First-principles data

Crystal, Symmetry, Case, Method, Remark, Result
(010)-oriented HfPd₆Zn₅ surface, "Cmmm, orthorhombic", 18.1 Å thick, r2SCAN+SOC, -, N(E) within ~0.2 eV of EF 0.441 states/eV per atom
(110)-oriented HfTiNbPd surface, "P4mm, tetragonal", 6.9 Å thick, r2SCAN+D3(BJ)-ATM, -, N(E) within ~0.2 eV of EF 1.286 states/eV per atom
ScHfN2, R-3m, "(11-20) surface, 9.5 Å film", DFT-r2SCAN, -, N(E) within ~0.2 eV of EF 0.450 states/eV per atom
Zr₄N₅, -, "film, in (100) orientation,, ~11 Å thick", DFT (LDA), -, N(E) within ~0.2 eV of EF 0.156 states/eV per atom
BaPtGe, P213, "(001) surface, 10.1 Å film", DFT-PBEsol, -, N(E) within ~0.2 eV of EF 0.556 states/eV per atom
V3SiC, Cmcm, -, DFT-PBEsol, -, "N(E) within ~0.2 eV of EF 0.614 states/eV per atom; GH 124.2 GPa; Hill-averaged Young's modulus 315.8 GPa; ν_VRH 0.272; speed of sound (longitudinal, polycrystalline) 8.355 km/s; polycrystalline shear wave velocity 4.677 km/s"
(110)-oriented Ta₂NbRu₂Cu surface, "P4mm, tetragonal", 6.4 Å thick, DFT-HSE06, -, N(E) within ~0.2 eV of EF 0.435 states/eV per atom
D022 MoNi3, I4/mmm, "(100) surface, 3.5 Å film", DFT-PBEsol, -, N(E) within ~0.2 eV of EF 1.620 states/eV per atom
Hf2Ni4ZnGa, P-3m1, "(10-10) surface, 10.5 Å film", DFT-r2SCAN, -, N(E) within ~0.2 eV of EF 0.549 states/eV per atom
(110)-oriented LaYRuPd surface, "F4̄3m, cubic", 4.9 Å thick, vdW-DF3-opt1, -, N(E) within ~0.2 eV of EF 0.678 states/eV per atom
(112̄0)-oriented CaScPt₂Ga₂ surface, "P3̄m1, trigonal", 4.4 Å thick, DFT-PBEsol, -, N(E) within ~0.2 eV of EF 0.770 states/eV per atom
(100)-oriented TiIrAl₂ surface, "I4̄m2, tetragonal", 5.8 Å thick, r2SCAN+SOC, -, N(E) within ~0.2 eV of EF 0.645 states/eV per atom
Au₆Ag₂Ge, "Cmmm, orthorhombic", -, DFT-HSE06, -, N(E) within ~0.2 eV of EF 0.263 states/eV per atom
(101)-oriented ZrTa₂Fe₃ surface, "P4/mmm, tetragonal", 11.6 Å thick, mTASK, -, N(E) within ~0.2 eV of EF 0.608 states/eV per atom; spin polarisation of the electronic states near the Fermi level -9.58 %; maximum spin magnetic moment on a single atom 3.173 Bohr magnetons
(100)-oriented SrPd₂P₄ surface, "I4/mmm, tetragonal", 6.9 Å thick, DFT-r2SCAN, -, N(E) within ~0.2 eV of EF 0.153 states/eV per atom
(100)-oriented CaZn₂GaAl surface, "I4̄m2, tetragonal", 10.1 Å thick, r2SCAN+SOC, doubtful, N(E) within ~0.2 eV of EF 0.369 states/eV per atom